{"formula": "Rb₃Ag₂FeCl₉", "sg": "P3̄m1, no. 164", "xc": "r2SCAN+U+rVV10", "average volume of rubidium atoms by Bader partitioning [Å^3]": 27.8, "average volume of silver atoms by Bader partitioning [Å^3]": 16.4, "average volume of iron atoms by Bader partitioning [Å^3]": 9.2, "average volume of chlorine atoms by Bader partitioning [Å^3]": 28.8}
{"formula": "LaSc₂Co", "sg": "P4/mmm, no. 123", "xc": "DFT-r2SCAN", "average volume of lanthanum atoms by Bader partitioning [Å^3]": 35.2, "average volume of scandium atoms by Bader partitioning [Å^3]": 15.0, "average volume of cobalt atoms by Bader partitioning [Å^3]": 27.0}
{"formula": "1T-Ta2CS2", "sg": "P-3m1", "xc": "r2SCAN+rVV10", "average volume of tantalum atoms by Bader partitioning [Å^3]": 11.3, "average volume of carbon atoms by Bader partitioning [Å^3]": 11.8, "average volume of sulfur atoms by Bader partitioning [Å^3]": 22.8}
{"formula": "Pd₄AuAl", "sg": "Cmmm, no. 65", "xc": "DFT-r2SCAN", "average volume of palladium atoms by Bader partitioning [Å^3]": 16.4, "average volume of gold atoms by Bader partitioning [Å^3]": 18.1, "average volume of aluminum atoms by Bader partitioning [Å^3]": 7.0}
{"formula": "TmYAg₂Se₄", "sg": "Cmm2, no. 35", "xc": "DFT-r2SCAN", "average volume of silver atoms by Bader partitioning [Å^3]": 21.1, "average volume of thulium atoms by Bader partitioning [Å^3]": 15.2, "average volume of yttrium atoms by Bader partitioning [Å^3]": 15.1, "average volume of selenium atoms by Bader partitioning [Å^3]": 30.2}
{"formula": "RbVF₄", "sg": "Cmmm, no. 65", "xc": "r2SCAN+U", "average volume of rubidium atoms by Bader partitioning [Å^3]": 27.8, "average volume of vanadium atoms by Bader partitioning [Å^3]": 7.6, "average volume of fluorine atoms by Bader partitioning [Å^3]": 15.6}
{"formula": "Sc₅CoPd₄", "sg": "P4/mmm, no. 123", "xc": "DFT-r2SCAN", "average volume of scandium atoms by Bader partitioning [Å^3]": 10.9, "average volume of cobalt atoms by Bader partitioning [Å^3]": 21.5, "average volume of palladium atoms by Bader partitioning [Å^3]": 24.6}
{"formula": "CuCoOS", "sg": "P2₁/m, no. 11", "xc": "DFT-r2SCAN", "average volume of copper atoms by Bader partitioning [Å^3]": 10.2, "average volume of cobalt atoms by Bader partitioning [Å^3]": 13.0, "average volume of oxygen atoms by Bader partitioning [Å^3]": 12.1, "average volume of sulfur atoms by Bader partitioning [Å^3]": 22.9}
{"formula": "Rb2Mo(IO3)6", "sg": "R-3", "xc": "DFT-r2SCAN", "average volume of rubidium atoms by Bader partitioning [Å^3]": 24.8, "average volume of molybdenum atoms by Bader partitioning [Å^3]": 10.4, "average volume of iodine atoms by Bader partitioning [Å^3]": 16.9, "average volume of oxygen atoms by Bader partitioning [Å^3]": 15.5}
{"formula": "GdZnTl", "sg": "P6₃/mmc, no. 194", "xc": "DFT-r2SCAN", "average volume of gadolinium atoms by Bader partitioning [Å^3]": 19.7, "average volume of zinc atoms by Bader partitioning [Å^3]": 19.6, "average volume of thallium atoms by Bader partitioning [Å^3]": 30.3}
{"formula": "LiTl₄Pa₃Se₈", "sg": "R3̄m, no. 166", "xc": "r2SCAN+rVV10", "average volume of lithium atoms by Bader partitioning [Å^3]": 4.2, "average volume of thallium atoms by Bader partitioning [Å^3]": 30.7, "average volume of protactinium atoms by Bader partitioning [Å^3]": 21.6, "average volume of selenium atoms by Bader partitioning [Å^3]": 33.4}
{"formula": "K2SnHCl5", "sg": "Cmc21", "xc": "r2SCAN+rVV10", "average volume of potassium atoms by Bader partitioning [Å^3]": 20.3, "average volume of tin atoms by Bader partitioning [Å^3]": 22.6, "average volume of hydrogen atoms by Bader partitioning [Å^3]": 3.9, "average volume of chlorine atoms by Bader partitioning [Å^3]": 33.1}